Calculations on the B primary knock-on atom (PKA) in BN [F-43m, cubic] (bonded to 4 N, 184-atom cell at 0 K, kicked about 3° off [111], 3° from pointing at a bonded neighbour, on a line that passes 0.1 Å from the N atom 1.6 Å ahead, one trajectory after a recoil of 39.1 eV) with r2SCAN (remark: not checked against measurements) yield a maximum potential energy along the trajectory relative to the perfect crystal of 29.54 eV. With r2SCAN+rVV10, we obtain for a surface O atom (bonded to 3 Ti; 0.1 Å below the adsorbate-free surface's top heavy atom) beside reacted CF2 (turned into CHF2 (with H from the slab, on O)) on (111) face of TiN with a full O adlayer, one-third H-capped, occupying the positions of the missing next N layer (coverage 1.08 per nm²) (remark: an idealized termination; other products may be lower) a smallest bond length d(O–Ti) of 1.95 angstrom and a maximum bond distance r_max(O–Ti) of 1.98 angstrom. Calculations on the fourth intermediate in the aqueous cleavage of the Si-O bond of SiF3-OAl(OH)3⁻ (a cluster model of a silicate of Al) by HF (3 further explicit waters, etchant at 1 mol/L, associative path; at this point: adduct) with ωB97M-V/SMD//B3LYP-D4 yield a Si-O Wiberg bond order (bond to the leaving group) of 0.39, an IAO-derived charge of the silicon center of 1.98 e and an IAO charge q(O) of the leaving atom of -0.86 e. With rev-vdW-DF2, we obtain for a parallel bilayer of MoGe2N4 in AbBcBbA AbBcBbA stacking (sites lettered from the bottom, anions in capitals) (remark: not checked against measurements) a ΔE w.r.t. AbBcBbA BcCaCcB stacking of 64.76 meV per unit cell and a spacing of the atomic planes bounding the van der Waals gap of 3.457 angstrom. With rev-vdW-DF2, we obtain for the band of the wag of CH2 bonded to C and O (the higher in wavenumber of 2 such; one mode per cell) at the reacting site after the step O-HfCl3* + glycol → O-HfCl2(OCH2CH2OH)* + HCl (earlier: HfCl4 binds at O-H and loses Cl as HCl) on Q³ α-cristobalite SiO2(101) surface (4.9 SiOH nm⁻²) (1.6 nm² cell) (remark: not checked against measurements; the product may have lower forms) a per-cell infrared absorption intensity for light polarized normal to the surface of 0.9 km/mol. Calculations on cubic SiC (3C, F-43m) with 3.12% of the carbon atoms replaced by thallium (1.5×10²¹ cm⁻³) (periodic array of neutral dopants, at the undoped r2SCAN lattice, no spin-orbit coupling) with r2SCAN (remark: not checked against measurements) yield a total moment μ_tot per dopant of 1.05 Bohr magnetons, a spin magnetic moment at the Tl site of 0.22 Bohr magnetons and a magnetic moment μ_NN on the neighbors of Tl of 0.19 Bohr magnetons. With HSE06//r2SCAN+rVV10, we obtain for an Au adatom on bare InP(110) (remark: the same calculation in r2SCAN+rVV10 missed its lab check on barriers) an E_d (hopping, easiest direction) of 0.210 eV and a surface migration energy by the hopping mechanism, second easiest direction of 0.792 eV. Calculations on one impact of a neutral 50 eV Kr atom on bare (100) face of Si with tilted dimers in p(2×2) periodicity (incident along the normal, aimed at a point 0.1 Å from the highest Si atom, on a line that passes 0.10 Å from Si at the top and 1.82 Å from Si 1.4 Å below the top, slab at 0 K, at the moment of the greatest force on the projectile) with r2SCAN molecular dynamics (remark: one trajectory, not a mean) yield a F_projectile of 42.9 eV/Å, a distance between the projectile and the nearest Si atom of 1.59 angstrom and a projectile kinetic energy E_k of 25.81 eV. With RPBE, we obtain for Ar diffusion along the Σ5 (310)[001] symmetric tilt grain boundary in fcc Rh (remark: the same calculation in r2SCAN missed its lab check; may depend on the cell's width) an activation energy in the easiest direction minus the bulk value of -0.52 eV and an E_a,gb(min) − E_a,bulk + ΔE_seg of -2.60 eV. Calculations on Na on Al's site in wurtzite AlN [P63mc] (charge -1, spin 1/2, about Cs symmetry, nucleus: Al with 4 N at 1.87 to 1.88 Å, 1.88 Å from the atom with the most spin, mean of 2 alike) with HSE06 (remark: the isotropic part lacks core polarization) yield an a_iso(²⁷Al) of -28.7 MHz and an axial part b of the aluminum-27 hyperfine interaction (A∥ = A_iso + 2b) of 1.00 MHz. With r2SCAN, we obtain for Ti solute at the CSL-matched Cu(111)‖W(110) interface (substituting on the most compressed Cu site, one solute atom per 1.11 nm², matched at 10:8 surface cells, rotated by 5.3°, W strained by -0.3% and -2.3%) (remark: not checked against measurements; an idealized interface, with no sites tried inside the W) a segregation energy from substitutional solution in bulk copper (negative when the solute is bound) of -0.06 eV. With DD-PBE0 on HSE06 geometries, we obtain for the complex formed by a strontium-for-hafnium substitution and a sulfur-for-oxygen substitution in monoclinic HfO2 [P2_1/c, monoclinic] (charge -1, spin 1/2, on the O site with 3 Hf at a mean 2.08 Å, about C1 symmetry, nucleus: Hf with 6 O at 2.02 to 2.21 Å and 1 S at 2.49 Å, 2.49 Å from the atom with the most spin) (remark: this charge is never the stable one) an integrated spin magnetization in the atom's Voronoi volume of 0.002 electrons. Calculations on the band of the rock of NH2 bonded to Hf and Si (mixed with the twist of NH2 bonded to Hf and Si; one mode per cell) at the reacting site before the step N-H* + N-HfCl3* → (N)2HfCl2* + HCl (earlier: HfCl4 binds at N-H and loses Cl as HCl) on (0001) surface of β-Si3N4 bearing 6.0 NH2 and 6.0 NH per square nanometer (1.5 nm² cell) with PBEsol (remark: not checked against measurements) yield a per-cell infrared absorption intensity for light polarized normal to the surface of 9.3 km/mol. Calculations on the complex formed by an oxygen monovacancy and an antimony-for-germanium substitution in rutile GeO2 (charge +1, atom: Sb with 5 O at 2.00 to 2.11 Å, part of the defect) with PBEsol ΔSCF on r2SCAN geometries (remark: such values missed their lab check, which had only other elements) yield a Sb 3d core-level binding energy shift relative to substitutional Sb on the Ge site in charge state +1 of -1.03 eV. Calculations on the reaction Sc(Me-amd)Cp2* → Sc(CH3NC(CH3)NCH2)Cp2* + H* on Sc/Si-terminated ScSi(010) (axes c < a < b) (Me-amd: N,N'-dimethylacetamidinate) with harmonic transition-state theory on RPBE//rev-vdW-DF2 (remark: further bonds break past the saddle) yield a log10 of the reaction probability per gas-surface collision at 300 °C of -17.7. With LAK on r2SCAN geometries, we obtain for an O atom (bonded to 1 In and 3 Zn; 3.78 Å from the defect) at interstitial H (charge +1; as a hydroxyl; nearest metals In at 2.6 Å, Ga at 2.7 Å, In at 2.7 Å, In at 3.3 Å and In at 3.4 Å) in amorphous In-Ga-Zn oxide (In:Ga:Zn = 10:1:1) (remark: such values missed their lab check; a learned potential made the glass; includes a lasting rearrangement of the glass) a NQCC C_Q for ¹⁷O of -1.84 MHz. Calculations on an O atom (bonded to 1 Ga and 2 Zn; 3.85 Å from the defect) at an O vacancy holding two H (charge +2; as one H on metal and a hydroxyl; the missing O was bonded to 2 Ga and 1 Zn; nearest metals Zn at 1.7 Å, Ga at 1.8 Å, Ga at 3.0 Å, Ga at 3.1 Å and Ga at 3.6 Å) in amorphous gallium-zinc oxide (1:1 Ga:Zn) with r2SCAN (remark: not checked against measurements; a learned potential made the glass; includes a lasting rearrangement of the glass; without the cell's charged background, about 0.2 eV higher per unit of positive charge; with the core hole its sign may differ) yield an initial-state ΔBE(O 1s) vs. the O mean in the defect-free film of -0.40 eV and a defect-induced initial-state shift in the O 1s binding energy of the same atom of 0.19 eV. With HSE06-D3(BJ)//r2SCAN+rVV10, we obtain for the etch step CH2F2(g) → CH2F (on 1 Ge) + F (on 1 Si) (CH2F2 breaking its C-F bond) on clean, dimer-reconstructed Si0.5Ge0.5(100) with buckled dimers in a p(2×2) cell (1.22 nm² cell) (remark: not checked against measurements; one random arrangement of the alloy) an activation energy from the adsorbed state of 0.47 eV, an E_TS (relative to separated reactants) of 0.21 eV, an E_a,rev of 2.57 eV and an overall activation barrier ΔE‡ (largest uphill difference between any state and a subsequent one) of 0.47 eV. With HSE06, we obtain for an O atom in an interstitial position near the boundary between orthorhombic Hf0.5Zr0.5O2(100) and amorphous SiO2 (1.2 Å into the amorphous SiO2 from interface 1, bonded to 1 O + 1 Si at charge +2, bonded to 1 Hf + 1 Si at charge -2) (remark: one site in one model; not converged with the cell's size; this method missed its lab check; includes rebonding) a mass-weighted displacement ΔQ between charge states 0 and -2 of 20.3 amu^½ Å. Calculations on the reaction AlH2(MeCp)* → AlH2* + (MeCp)* on Al-terminated D023-ZrAl3(110) with harmonic transition-state theory on RPBE//rev-vdW-DF2 yield a log10(k_1/s⁻¹), forward step, T = 200 °C of 7.3, a log10(k_1/s⁻¹), forward step, T = 300 °C of 8.4, a log10(k_1/s⁻¹), forward step, T = 400 °C of 9.2, a log10 k_b (s⁻¹ per site, unit coverages) at 300 °C of 10.1 and a log10 of the reaction probability per gas-surface collision at 300 °C of 0.0. Calculations on the reaction Si-O + HCl → Si-Cl + H-O of one molecule with one Si-O bond in non-crystalline HfSiO4 (at one 1.6 Å bond picked for a low product, with the attacked Si bonded to 4 O, and the leaving O to 2 Si at an angle of 130° to the bond, in the product) with r2SCAN+rVV10 (remark: a learned potential made the glass; the molecule splits at another bond first; the attacked bond doesn't fully break) yield a net atomic charge on the attacked Si (Bader) of 3.20 e, a Bader charge on the leaving O atom of -1.54 e, a net Bader charge on the reacting molecule's Cl of -0.76 e and a Bader charge on the transferred H atom of 0.67 e. Calculations on the reaction NH2* → NH* + H* (decomposition of an adsorbed fragment; the group's H moves to a surface C atom that is two bonds from its site) at two neighbouring top atoms (C-NH2 and bare C) on otherwise H-terminated diamond(111) (0.88 nm² cell) with transition-state theory on r2SCAN+rVV10 (remark: this method missed its lab check on barriers) yield a log10 of the barrier-crossing rate constant (k in s⁻¹) at 700 °C of 6.5, a log10 of the barrier-crossing rate constant (k in s⁻¹) at 900 °C of 7.6 and a log10 of the barrier-crossing rate constant (k in s⁻¹) at 1100 °C of 8.4. With CCSD(T)//ωB97X-D3(BJ), we obtain for the oxidative addition Rh(CH2CHCH2)(CO)2(g) + N2H4(g) → Rh(CH2CHCH2)(NH2)2(CO)2(g) (remark: the same calculation in ωB97M-V missed its lab check on transition metals' reaction enthalpies; a species has a lower, rearranged form) an enthalpy change from reactants to products at 298 K of 20.4 kJ mol⁻¹. With RPBE, we obtain for Zn_3 cluster adsorbed on Cu(100) (unreacted with the surface) (remark: the same calculation in r2SCAN+rVV10 missed its lab check) an E(heaped or upright) − E(flat-lying) of 0.74 eV.